Calculated properties

| Crystal | Symmetry | Method | r2SCAN thermal pressure coefficient at 300 K [MPa/K] | r2SCAN Grüneisen parameter γ at 300 K | r²SCAN orientation-averaged coefficient of linear thermal expansion at 300 K [×10⁻⁶ K⁻¹] |
|---|---|---|---|---|---|
| Al$_{3}$Si | #221 | r2SCAN+rVV10, quasi-harmonic to first order | 5.93 | 2.39 | 23.1 |
| hexagonal potassium bismuthide | #194 | r2SCAN+rVV10, quasi-harmonic to first order | 0.97 | 1.05 | 26.4 |